Relaxed structures from a DFT study of the aqueous equilibrium [Ce(C10H13N2O8)(H2O)2] ⇌ [Ce(C10H12N2O8)(H2O)2]⁻ + H⁺; ligand, in any protonation state: ethylenediaminetetraacetate

They can include metastable forms and fragments. Learned potentials proposed many of the starting structures.

A dissolved species (10 C, 1 Ce, 21 H, 2 N and 12 O atoms, doublet), relaxed in B3LYP-D4 in a continuum of water:
46
pbc="F F F"
Ce 0.379 1.135 1.398
O 1.877 -0.399 2.516
C 1.86 -1.676 2.496
O 2.531 -2.401 3.255
C 1.026 -2.353 1.406
N -0.182 -1.624 0.97
C -1.301 -1.907 1.895
C -1.313 -1.114 3.205
O -0.937 0.106 3.151
O -1.758 -1.668 4.229
C -0.604 -2.1 -0.377
C 0.336 -1.807 -1.538
N 0.13 -0.45 -2.168
C -0.967 -0.425 -3.186
C -1.642 0.955 -3.241
O -1.517 1.692 -2.213
O -2.296 1.222 -4.264
C 1.402 0.119 -2.705
C 2.36 0.563 -1.594
O 1.904 0.59 -0.41
O 3.508 0.885 -1.941
H 1.722 -2.442 0.559
H 0.772 -3.379 1.721
H -1.358 -2.986 2.12
H -2.241 -1.627 1.395
H -0.736 -3.197 -0.343
H -1.595 -1.675 -0.588
H 0.174 -2.541 -2.337
H 1.387 -1.876 -1.243
H -0.559 -0.722 -4.159
H -1.733 -1.154 -2.887
H 1.158 0.998 -3.316
H 1.872 -0.635 -3.35
O 0.191 3.003 -0.468
O -0.886 3.139 2.551
O -2.006 0.94 0.369
O 2.202 2.714 2.348
H -2.643 1.524 0.806
H -0.295 3.797 -0.199
H -1.352 3.732 1.94
H 3.11 2.497 2.082
H -1.562 2.85 3.185
H -0.345 2.606 -1.191
H 2.094 3.656 2.143
H -0.187 0.212 -1.449
H -1.981 1.222 -0.575

A dissolved species (10 C, 1 Ce, 17 H, 2 N and 10 O atoms, doublet), relaxed in B3LYP-D4 in a continuum of water:
40
pbc="F F F"
Ce 0.199 -0.582 -1.282
O -1.232 1.355 -1.385
C -2.111 1.737 -0.538
O -2.815 2.756 -0.661
C -2.357 0.829 0.669
N -1.217 -0.026 1.057
C -1.693 -1.288 1.627
C -2.159 -2.238 0.551
O -1.796 -2.161 -0.617
O -2.962 -3.188 0.991
C -0.316 0.662 2.011
C 0.538 1.739 1.364
N 1.467 1.217 0.337
C 2.606 0.505 0.945
C 2.361 -0.977 1.232
O 1.499 -1.573 0.498
O 3.043 -1.535 2.112
C 1.945 2.298 -0.537
C 2.473 1.786 -1.88
O 2.018 0.658 -2.284
O 3.265 2.498 -2.523
H -2.704 1.436 1.523
H -3.203 0.191 0.37
H -2.491 -1.153 2.378
H -0.86 -1.803 2.131
H 0.319 -0.096 2.486
H -0.907 1.129 2.82
H 1.101 2.256 2.162
H -0.101 2.497 0.892
H 3.454 0.519 0.242
H 2.946 1.01 1.865
H 2.715 2.92 -0.048
H 1.098 2.958 -0.779
O 0.993 -2.888 -2.264
O -0.862 -0.818 -3.676
H -1.615 -0.222 -3.815
H 1.39 -3.465 -1.593
H 0.323 -3.435 -2.704
H -1.179 -1.695 -3.945
H -3.176 -3.813 0.27

A dissolved species (10 C, 1 Ce, 15 H, 2 N and 9 O atoms, doublet), relaxed in B3LYP-D4 in a continuum of water:
37
pbc="F F F"
Ce -0.326 1.603 -0.197
O 1.581 1.655 -1.994
C 2.036 0.607 -2.44
O 2.806 0.557 -3.509
C 1.731 -0.748 -1.851
N 1.291 -0.643 -0.458
C 2.447 -0.427 0.435
C 2.157 0.412 1.681
O 1.183 1.242 1.607
O 2.905 0.293 2.665
C 0.519 -1.847 -0.068
C -0.326 -1.643 1.178
N -1.368 -0.606 1.014
C -1.883 -0.163 2.317
C -2.551 1.213 2.249
O -2.172 1.986 1.299
O -3.374 1.526 3.127
C -2.471 -1.074 0.153
C -2.275 -0.823 -1.343
O -1.511 0.155 -1.67
O -2.897 -1.528 -2.155
H 0.914 -1.156 -2.467
H 2.599 -1.417 -1.983
H 3.222 0.138 -0.106
H 2.903 -1.386 0.734
H 1.204 -2.695 0.112
H -0.116 -2.134 -0.915
H 0.308 -1.358 2.027
H -0.788 -2.612 1.442
H -2.581 -0.894 2.76
H -1.037 -0.055 3.014
H -3.387 -0.52 0.412
H -2.685 -2.142 0.324
O -0.491 3.992 -1.202
H 0.287 4.325 -1.677
H -0.768 4.717 -0.618
H 2.915 1.449 -3.895

A dissolved species (10 C, 1 Ce, 17 H, 2 N and 10 O atoms, doublet), relaxed in B3LYP-D4 in a continuum of water:
40
pbc="F F F"
Ce 0.526 -0.672 1.137
O -0.939 -2.032 -0.203
C -0.798 -2.316 -1.444
O -1.573 -3.041 -2.093
C 0.456 -1.778 -2.137
N 1.009 -0.54 -1.556
C 2.469 -0.504 -1.721
C 3.202 -1.41 -0.727
O 2.598 -1.66 0.375
O 4.346 -1.809 -1.011
C 0.381 0.665 -2.141
C -1.036 0.906 -1.649
N -1.116 1.16 -0.191
C -2.489 0.982 0.283
C -2.529 0.723 1.769
O -1.571 0.292 2.4
O -3.702 0.964 2.319
C -0.619 2.507 0.154
C 0.883 2.595 0.434
O 1.461 1.531 0.847
O 1.443 3.698 0.305
H 0.26 -1.658 -3.216
H 1.199 -2.584 -2.035
H 2.778 -0.757 -2.75
H 2.824 0.517 -1.515
H 0.353 0.586 -3.243
H 1.016 1.529 -1.906
H -1.455 1.763 -2.206
H -1.672 0.042 -1.88
H -3.149 1.832 0.033
H -2.929 0.086 -0.183
H -1.096 2.842 1.087
H -0.893 3.24 -0.624
O 1.755 -0.292 3.435
O -0.067 -2.684 2.714
H -0.886 -3.15 2.483
H 2.182 0.578 3.492
H 1.204 -0.354 4.232
H -0.132 -2.511 3.667
H -3.694 0.715 3.265

A dissolved species (10 C, 1 Ce, 17 H, 2 N and 10 O atoms, doublet), relaxed in B3LYP-D4 in a continuum of water:
40
pbc="F F F"
Ce -0.578 -1.254 -0.348
O -2.616 -0.534 1.139
C -2.554 0.456 1.86
O -3.473 0.745 2.76
C -1.399 1.426 1.842
N -0.666 1.377 0.575
C -1.389 2.137 -0.463
C -1.142 1.667 -1.899
O -0.812 0.442 -2.06
O -1.329 2.476 -2.825
C 0.714 1.882 0.767
C 1.675 1.476 -0.337
N 1.847 0.012 -0.455
C 2.649 -0.535 0.656
C 1.854 -0.928 1.903
O 0.629 -1.26 1.729
O 2.443 -0.964 2.998
C 2.45 -0.343 -1.748
C 2.18 -1.794 -2.155
O 1.136 -2.347 -1.659
O 2.946 -2.339 -2.97
H -1.758 2.438 2.096
H -0.739 1.103 2.663
H -2.472 2.012 -0.309
H -1.175 3.217 -0.385
H 1.077 1.516 1.736
H 0.707 2.986 0.831
H 1.33 1.858 -1.305
H 2.648 1.961 -0.136
H 3.129 -1.469 0.325
H 3.461 0.157 0.939
H 3.536 -0.148 -1.768
H 1.993 0.278 -2.533
O -1.305 -3.637 0.465
O -2.568 -2.075 -1.863
H -1.216 -4.349 -0.189
H -3.378 -2.342 -1.401
H -4.16 0.05 2.784
H -2.851 -1.405 -2.504
H -0.82 -3.95 1.245

A dissolved species (10 C, 1 Ce, 19 H, 2 N and 11 O atoms, doublet), relaxed in B3LYP-D4 in a continuum of water:
43
pbc="F F F"
Ce -0.791 0.179 1.024
O -1.741 -2.053 0.696
C -1.125 -3.076 0.248
O -1.565 -4.243 0.288
C 0.207 -2.825 -0.462
N 0.989 -1.683 0.05
C 1.841 -2.097 1.179
C 1.141 -2.124 2.541
O 0.215 -1.267 2.735
O 1.554 -2.925 3.403
C 1.807 -1.089 -1.035
C 1.004 -0.209 -1.977
N 0.452 1.017 -1.35
C -0.534 1.615 -2.253
C -1.858 0.898 -2.177
O -2.205 0.229 -1.213
O -2.63 1.095 -3.23
C 1.508 1.984 -1.008
C 2.121 1.799 0.382
O 1.426 1.177 1.25
O 3.236 2.313 0.601
H -0.074 -2.628 -1.507
H 0.812 -3.747 -0.459
H 2.314 -3.074 0.987
H 2.648 -1.359 1.295
H 2.623 -0.516 -0.578
H 2.289 -1.883 -1.634
H 0.165 -0.783 -2.395
H 1.651 0.073 -2.828
H -0.746 2.65 -1.946
H -0.191 1.653 -3.302
H 1.071 2.995 -0.994
H 2.311 1.992 -1.765
O -3.31 0.44 1.699
O -0.93 1.264 3.432
O -1.355 2.757 0.732
H -0.431 0.65 3.996
H -0.577 3.335 0.7
H -3.556 1.305 2.064
H -0.445 2.103 3.489
H -1.897 3.105 1.457
H -3.498 0.664 -3.101
H -3.93 0.288 0.968

A dissolved species (10 C, 1 Ce, 15 H, 2 N and 9 O atoms, doublet), relaxed in B3LYP-D4 in a continuum of water:
37
pbc="F F F"
Ce -1.191 1.166 -0.115
O -0.968 2.381 1.95
C -0.368 1.975 3.009
O -0.425 2.542 4.113
C 0.418 0.666 2.889
N 0.85 0.386 1.511
C 2.014 1.219 1.155
C 2.089 1.625 -0.318
O 0.979 1.685 -0.956
O 3.193 1.928 -0.801
C 1.132 -1.055 1.327
C 1.198 -1.473 -0.131
N -0.078 -1.277 -0.859
C -1.075 -2.306 -0.502
C -1.941 -1.978 0.715
O -2.115 -0.738 0.988
O -2.475 -2.915 1.333
C 0.156 -1.272 -2.305
C -0.954 -0.566 -3.045
O -1.688 0.267 -2.523
O -1.033 -0.893 -4.319
H 1.265 0.674 3.596
H -0.271 -0.129 3.212
H 2.958 0.733 1.455
H 1.956 2.171 1.706
H 0.357 -1.624 1.855
H 2.095 -1.318 1.803
H 1.98 -0.907 -0.654
H 1.499 -2.536 -0.174
H -1.791 -2.418 -1.331
H -0.596 -3.289 -0.36
H 1.067 -0.695 -2.53
H 0.301 -2.282 -2.725
O -2.365 3.211 -1.201
H -2.289 3.31 -2.164
H -2.167 4.089 -0.836
H -1.717 -0.358 -4.768

A dissolved species (10 C, 1 Ce, 13 H, 2 N and 8 O atoms, doublet), relaxed in B3LYP-D4 in a continuum of water:
34
pbc="F F F"
Ce 1.927 0.616 -0.033
O 1.086 0.009 -2.16
C 0.025 0.453 -2.731
O -0.357 0.113 -3.862
C -0.758 1.524 -1.972
N -0.589 1.487 -0.505
C -0.681 2.845 0.056
C 0.592 3.664 -0.17
O 1.681 2.999 -0.3
O 0.519 4.905 -0.168
C -1.578 0.586 0.132
C -1.275 -0.886 -0.085
N 0.016 -1.309 0.51
C 0.447 -2.587 -0.064
C 1.934 -2.788 0.094
O 2.721 -1.857 0.235
O 2.316 -4.045 0.023
C -0.073 -1.41 1.983
C 0.248 -0.12 2.739
O 1.023 0.716 2.15
O -0.199 0.026 3.887
H -1.824 1.474 -2.251
H -0.371 2.481 -2.355
H -1.556 3.394 -0.333
H -0.8 2.768 1.148
H -1.607 0.817 1.205
H -2.589 0.792 -0.262
H -1.249 -1.119 -1.157
H -2.101 -1.479 0.347
H 0.268 -2.583 -1.151
H -0.097 -3.453 0.351
H 0.673 -2.135 2.342
H -1.061 -1.787 2.294
H 3.291 -4.109 0.062

A dissolved species (10 C, 1 Ce, 21 H, 2 N and 12 O atoms, doublet), relaxed in B3LYP-D4 in a continuum of water:
46
pbc="F F F"
Ce 0.012 -1.594 0.921
O 2.091 -1.465 2.157
C 3.118 -0.769 1.847
O 4.252 -0.93 2.334
C 2.939 0.299 0.766
N 1.55 0.76 0.606
C 1.149 1.589 1.755
C -0.351 1.541 2.049
O -0.984 0.513 1.626
O -0.863 2.464 2.709
C 1.471 1.518 -0.665
C 0.182 2.265 -0.975
N -0.991 1.453 -1.465
C -2.217 2.302 -1.598
C -3.505 1.476 -1.423
O -4.561 2.029 -1.806
O -3.399 0.344 -0.879
C -0.677 0.699 -2.724
C -0.128 -0.69 -2.401
O -0.63 -1.228 -1.365
O 0.723 -1.211 -3.142
H 3.626 1.141 0.968
H 3.267 -0.161 -0.18
H 1.633 1.202 2.665
H 1.48 2.636 1.642
H 1.751 0.845 -1.486
H 2.242 2.313 -0.648
H -0.175 2.844 -0.117
H 0.397 2.981 -1.779
H -2.196 3.055 -0.799
H -2.191 2.815 -2.567
H 0.017 1.292 -3.33
H -1.609 0.559 -3.287
O -0.529 -4.133 0.672
O 1.806 -2.552 -0.754
O -0.727 -2.286 3.321
O -2.617 -1.722 0.808
H -1.241 0.74 -0.753
H -0.891 -4.576 1.456
H 0.214 -4.687 0.384
H 1.62 -2.236 -1.662
H 2.754 -2.405 -0.611
H -0.289 -3.061 3.706
H -1.677 -2.454 3.42
H -2.906 -0.985 0.222
H -2.943 -2.529 0.382

A dissolved species (10 C, 1 Ce, 17 H, 2 N and 10 O atoms, doublet), relaxed in B3LYP-D4 in a continuum of water:
40
pbc="F F F"
Ce 0.209 -0.641 -1.242
O -1.265 1.256 -1.421
C -2.172 1.637 -0.603
O -2.896 2.636 -0.767
C -2.422 0.753 0.621
N -1.27 -0.063 1.054
C -1.726 -1.323 1.644
C -2.144 -2.31 0.582
O -1.763 -2.246 -0.581
O -2.925 -3.274 1.029
C -0.409 0.672 2.009
C 0.427 1.757 1.352
N 1.389 1.236 0.357
C 2.536 0.572 1.005
C 2.333 -0.912 1.318
O 1.509 -1.553 0.577
O 3.012 -1.428 2.225
C 1.855 2.307 -0.535
C 2.426 1.777 -1.854
O 2.015 0.625 -2.235
O 3.208 2.497 -2.5
H -2.803 1.372 1.451
H -3.245 0.086 0.319
H -2.544 -1.191 2.374
H -0.891 -1.803 2.179
H 0.238 -0.056 2.515
H -1.029 1.141 2.795
H 0.96 2.309 2.147
H -0.223 2.485 0.85
H 3.399 0.599 0.322
H 2.837 1.105 1.922
H 2.597 2.963 -0.047
H 0.995 2.937 -0.811
O 1.058 -2.935 -2.196
O -0.761 -0.882 -3.68
H -0.121 -1.116 -4.372
H 1.51 -3.483 -1.535
H 0.387 -3.516 -2.59
H -1.185 -0.068 -3.995
H -3.107 -3.92 0.319

A dissolved species (10 C, 1 Ce, 15 H, 2 N and 9 O atoms, doublet), relaxed in B3LYP-D4 in a continuum of water:
37
pbc="F F F"
Ce -1.123 -0.408 -1.128
O -2.506 -1.557 0.767
C -2.026 -1.731 1.882
O -2.604 -2.477 2.801
C -0.698 -1.157 2.31
N -0.332 0.013 1.509
C -1.071 1.207 1.971
C -1.384 2.236 0.883
O -1.48 1.8 -0.318
O -1.587 3.414 1.221
C 1.134 0.227 1.549
C 1.646 1.115 0.428
N 1.421 0.545 -0.918
C 1.567 1.575 -1.958
C 0.866 1.198 -3.266
O -0.114 0.377 -3.174
O 1.242 1.733 -4.324
C 2.321 -0.593 -1.186
C 1.785 -1.958 -0.749
O 0.511 -2.086 -0.685
O 2.594 -2.878 -0.538
H -0.71 -0.954 3.395
H 0.033 -1.964 2.142
H -0.546 1.699 2.806
H -2.056 0.896 2.351
H 1.623 -0.754 1.509
H 1.424 0.683 2.513
H 2.725 1.289 0.594
H 1.161 2.099 0.468
H 1.081 2.499 -1.61
H 2.626 1.817 -2.158
H 3.316 -0.427 -0.74
H 2.471 -0.685 -2.273
O -3.181 -1.044 -2.574
H -3.423 -2.88 2.45
H -3.625 -1.893 -2.416
H -3.083 -0.979 -3.537

A dissolved species (10 C, 1 Ce, 21 H, 2 N and 12 O atoms, doublet), relaxed in B3LYP-D4 in a continuum of water:
46
pbc="F F F"
Ce -1.206 1.016 -0.973
O -1.993 2.06 1.049
C -1.304 2.539 2.016
O -1.791 3.065 3.033
C 0.218 2.523 1.845
N 0.719 1.357 1.1
C 1.981 1.646 0.406
C 2.161 0.83 -0.879
O 1.109 0.292 -1.372
O 3.293 0.762 -1.388
C 0.846 0.218 2.043
C 1.599 -1.018 1.569
N 0.906 -1.948 0.603
C 1.892 -2.887 -0.019
C 1.358 -3.553 -1.297
O 0.32 -3.074 -1.83
O 2.035 -4.516 -1.722
C -0.239 -2.682 1.228
C -1.56 -1.916 1.168
O -1.608 -0.916 0.392
O -2.499 -2.356 1.852
H 0.45 3.434 1.274
H 0.702 2.62 2.832
H 1.978 2.699 0.089
H 2.865 1.518 1.054
H 1.434 0.559 2.917
H -0.15 -0.036 2.426
H 1.832 -1.627 2.451
H 2.556 -0.747 1.111
H 2.782 -2.304 -0.292
H 2.18 -3.637 0.729
H 0.029 -2.923 2.264
H -0.388 -3.622 0.683
O -1.203 -0.979 -2.619
O -2.319 2.092 -3.086
O -0.109 3.328 -1.495
O -3.78 0.441 -1.157
H -4.391 1.193 -1.127
H -2.078 -1.371 -2.759
H 0.801 3.341 -1.832
H -1.706 2.361 -3.789
H 0.534 -1.387 -0.181
H -4.023 -0.115 -0.399
H -0.613 3.893 -2.101
H -0.632 -1.717 -2.288
H -2.986 1.542 -3.527

A dissolved species with 12 outer waters (10 C, 1 Ce, 41 H, 2 N and 22 O atoms, doublet), relaxed in B3LYP-D4 in a continuum of water:
76
pbc="F F F"
Ce -0.019 0.105 -0.003
O -1.386 2.117 -0.238
C -2.354 2.496 0.505
O -3.018 3.536 0.328
C -2.76 1.568 1.646
N -1.709 0.635 2.1
C -2.298 -0.642 2.512
C -2.726 -1.47 1.319
O -2.234 -1.283 0.199
O -3.597 -2.392 1.587
C -0.903 1.217 3.2
C -0.027 2.373 2.746
N 1.013 1.976 1.771
C 2.176 1.359 2.431
C 2.146 -0.16 2.532
O 1.309 -0.801 1.83
O 3.003 -0.71 3.27
C 1.437 3.112 0.941
C 2.059 2.681 -0.386
O 1.873 1.469 -0.751
O 2.66 3.536 -1.067
H -3.148 2.167 2.486
H -3.612 0.995 1.249
H -3.15 -0.519 3.203
H -1.539 -1.243 3.037
H -0.289 0.415 3.63
H -1.57 1.58 4.004
H 0.437 2.825 3.64
H -0.646 3.158 2.292
H 3.087 1.582 1.856
H 2.337 1.782 3.437
H 2.136 3.784 1.469
H 0.554 3.711 0.674
O 0.49 -2.35 -0.497
O -0.565 0.113 -2.582
H -0.885 1.011 -2.839
H 1.427 -2.65 -0.395
H 0.199 -2.745 -1.346
H -1.291 -0.534 -2.74
H -3.808 -3.032 0.797
O -2.824 4.89 -2.096
H -2.89 4.444 -1.219
H -2.208 4.307 -2.583
O 0.052 -3.382 -3.072
H 0.987 -3.07 -3.201
H 0.087 -4.349 -3.124
O -4.691 -3.313 -2.713
H -5.408 -2.668 -2.811
H -3.855 -2.789 -2.787
O -4.23 -4.112 -0.169
H -3.529 -4.775 -0.269
H -4.445 -3.814 -1.095
O 1.632 3.16 -3.637
H 1.823 2.211 -3.774
H 2.087 3.356 -2.785
O 2.62 -2.446 -3.14
H 2.52 -1.464 -3.169
H 2.893 -2.644 -2.221
O 4.411 -2.596 1.863
H 3.873 -1.985 2.424
H 4.541 -3.388 2.406
O -1.033 2.799 -2.875
H -1.073 2.711 -1.894
H -0.095 3.008 -3.1
O 2.1 0.284 -3.247
H 1.131 0.117 -3.202
H 2.261 0.696 -2.368
O -2.313 -1.995 -2.554
H -1.546 -2.577 -2.755
H -2.332 -1.918 -1.578
O 5.012 0.713 4.487
H 5.616 0.036 4.824
H 4.282 0.206 4.055
O 3.076 -3.235 -0.423
H 3.573 -2.991 0.401
H 3.079 -4.204 -0.443

A dissolved species with 12 outer waters (10 C, 1 Ce, 41 H, 2 N and 22 O atoms, doublet), relaxed in B3LYP-D4 in a continuum of water:
76
pbc="F F F"
Ce -0.051 -0.146 -0.237
O -1.156 1.999 -0.117
C -2.049 2.363 0.705
O -2.583 3.5 0.688
C -2.54 1.342 1.728
N -1.547 0.312 2.087
C -2.213 -0.938 2.471
C -2.572 -1.773 1.265
O -2.073 -1.55 0.158
O -3.386 -2.764 1.474
C -0.644 0.772 3.168
C 0.355 1.828 2.722
N 1.282 1.372 1.661
C 2.344 0.503 2.197
C 1.997 -0.982 2.278
O 1.017 -1.397 1.572
O 2.721 -1.716 2.982
C 1.86 2.518 0.945
C 2.315 2.185 -0.472
O 1.97 1.053 -0.95
O 2.943 3.059 -1.108
H -2.917 1.863 2.624
H -3.406 0.858 1.25
H -3.108 -0.779 3.098
H -1.519 -1.558 3.059
H -0.118 -0.105 3.564
H -1.234 1.193 4.002
H 0.924 2.153 3.612
H -0.174 2.716 2.355
H 3.218 0.548 1.529
H 2.685 0.848 3.188
H 2.7 2.98 1.495
H 1.09 3.295 0.831
O 0.524 -2.393 -1.461
O -1.47 -0.027 -2.389
H -1.007 0.512 -3.085
H 0.753 -3.075 -0.786
H 1.266 -2.377 -2.122
H -1.668 -0.907 -2.762
H -3.411 -3.375 0.624
O -3.266 -4.302 -0.549
H -2.536 -4.895 -0.226
H -2.86 -3.801 -1.296
O 2.412 0.43 -3.546
H 2.264 0.641 -2.588
H 3.096 1.089 -3.799
O -1.916 -2.898 -2.613
H -1.812 -3.412 -3.427
H -1.006 -2.825 -2.232
O 0.827 -3.973 0.77
H 1.671 -4.321 1.137
H 0.774 -3.079 1.191
O 2.47 -2.268 -3.341
H 2.569 -1.291 -3.48
H 3.334 -2.568 -3.02
O 0.557 3.932 -2.763
H -0.073 4.333 -2.116
H 1.371 3.758 -2.258
O 3.214 -4.297 2.144
H 3.024 -3.397 2.508
H 3.184 -4.889 2.911
O -1.232 -5.745 0.518
H -0.876 -6.461 -0.03
H -0.481 -5.11 0.634
O 4.15 2.6 -3.548
H 3.902 3.339 -4.125
H 3.71 2.792 -2.683
O -1.201 5.155 -1.012
H -1.742 4.559 -0.432
H -1.844 5.709 -1.479
O -0.072 1.561 -4.072
H 0.066 2.414 -3.594
H 0.811 1.128 -4.018
O -4.492 4.353 2.466
H -5.292 3.835 2.289
H -3.819 3.996 1.836

A dissolved species with 12 outer waters (10 C, 1 Ce, 40 H, 2 N and 22 O atoms, charge -1, doublet), relaxed in B3LYP-D4 in a continuum of water:
75
pbc="F F F"
Ce 0.605 0.22 -0.134
O 1.934 -1.389 -1.481
C 1.482 -2.383 -2.153
O 2.174 -3.351 -2.518
C 0.01 -2.29 -2.545
N -0.814 -1.778 -1.438
C -1.055 -2.852 -0.456
C -1.237 -2.376 0.981
O -0.622 -1.309 1.318
O -1.922 -3.069 1.761
C -2.08 -1.207 -1.948
C -2.834 -0.386 -0.914
N -2.096 0.81 -0.448
C -2.173 1.905 -1.434
C -1.112 1.828 -2.531
O 0.041 1.413 -2.167
O -1.387 2.205 -3.686
C -2.599 1.255 0.859
C -1.604 2.106 1.642
O -0.369 2.026 1.307
O -2.018 2.799 2.591
H -0.036 -1.576 -3.381
H -0.351 -3.265 -2.913
H -1.913 -3.479 -0.753
H -0.172 -3.509 -0.42
H -2.749 -2.016 -2.296
H -1.843 -0.596 -2.828
H -3.073 -1.003 -0.04
H -3.804 -0.089 -1.354
H -3.177 1.967 -1.885
H -1.984 2.862 -0.924
H -2.789 0.374 1.488
H -3.555 1.8 0.774
O 2.481 -0.467 1.538
O 2.424 2.07 -0.335
H 2.434 0.233 2.227
H 3.318 -0.361 1.032
H 3.274 1.841 0.069
H 2.13 2.912 0.093
O 2.349 -3.327 1.487
H 3 -3.474 0.768
H 2.327 -2.356 1.593
O 1.552 1.493 3.255
H 1.932 2.247 3.729
H 0.893 1.868 2.628
O -5.103 -0.239 3.187
H -4.906 0.718 3.286
H -4.278 -0.702 3.457
O 2.406 0.751 -3.424
H 2.401 -0.097 -2.943
H 1.619 1.199 -3.037
O -2.839 -1.676 3.964
H -2.058 -1.133 4.185
H -2.524 -2.209 3.193
O 4.378 -0.7 -0.461
H 3.548 -0.996 -0.906
H 4.69 0.039 -1.029
O 1.198 4.222 0.804
H 0.543 3.558 1.119
H 1.589 4.593 1.61
O -4.6 2.519 3.422
H -3.664 2.65 3.124
H -4.614 2.812 4.346
O 0.299 0.826 -5.497
H 1.099 0.665 -4.962
H -0.279 1.346 -4.895
O 4.232 -3.643 -0.649
H 3.573 -3.557 -1.377
H 4.613 -2.748 -0.579
O 4.907 1.355 -2.325
H 4.013 1.266 -2.732
H 4.9 2.23 -1.908
O -0.199 -0.631 3.953
H 0.391 0.147 3.905
H -0.327 -0.892 3.011

A dissolved species with 12 outer waters (10 C, 1 Ce, 40 H, 2 N and 22 O atoms, charge -1, doublet), relaxed in B3LYP-D4 in a continuum of water:
75
pbc="F F F"
Ce 0.527 0.03 0.201
O 1.355 -2.061 -0.848
C 0.665 -2.859 -1.57
O 1.136 -3.791 -2.252
C -0.84 -2.604 -1.647
N -1.37 -1.869 -0.492
C -1.519 -2.766 0.67
C -1.3 -2.093 2.022
O -0.576 -1.054 2.052
O -1.79 -2.62 3.05
C -2.646 -1.206 -0.837
C -3.062 -0.144 0.166
N -2.095 0.97 0.295
C -2.212 1.924 -0.821
C -1.443 1.533 -2.078
O -0.407 0.81 -1.929
O -1.833 1.982 -3.181
C -2.277 1.663 1.577
C -1.039 2.426 2.032
O 0.077 2.101 1.507
O -1.165 3.289 2.927
H -0.988 -1.995 -2.552
H -1.366 -3.561 -1.811
H -2.499 -3.274 0.66
H -0.753 -3.555 0.62
H -3.459 -1.952 -0.902
H -2.542 -0.771 -1.838
H -3.192 -0.596 1.157
H -4.053 0.243 -0.132
H -3.268 2.116 -1.077
H -1.776 2.889 -0.517
H -2.467 0.916 2.362
H -3.145 2.346 1.566
O 2.294 -0.429 2.003
O 2.542 1.561 -0.55
H 2.093 -0.064 2.899
H 3.203 -0.159 1.754
H 3.348 1.214 -0.101
H 2.407 2.469 -0.185
O -0.518 1.576 -5.553
H -0.027 2.388 -5.751
H -0.974 1.755 -4.692
O -0.797 -1.081 5.251
H -1.119 -1.593 4.478
H -0.052 -0.543 4.912
O 1.491 0.483 4.452
H 2.139 0.313 5.152
H 1.36 1.468 4.457
O 3.327 0.593 -3.075
H 2.495 0.272 -3.502
H 3.018 1.089 -2.287
O 4.007 -1.502 -1.406
H 3.091 -1.771 -1.149
H 3.849 -0.801 -2.086
O 4.603 0.169 0.631
H 4.535 -0.509 -0.094
H 5.54 0.397 0.719
O 1.138 3.191 4.385
H 0.95 3.561 5.26
H 0.305 3.322 3.863
O -3.388 -4.84 2.933
H -3.489 -5.107 3.859
H -2.807 -4.04 2.966
O 0.918 -0.316 -4.062
H 0.562 0.266 -4.767
H 0.422 0.003 -3.272
O -4.164 3.401 -3.505
H -4.203 3.562 -4.459
H -3.327 2.892 -3.372
O 3.849 -3.98 -2.784
H 4.144 -3.14 -2.376
H 2.88 -3.967 -2.595
O 1.904 3.919 0.71
H 2.542 4.157 1.398
H 1.23 3.355 1.164
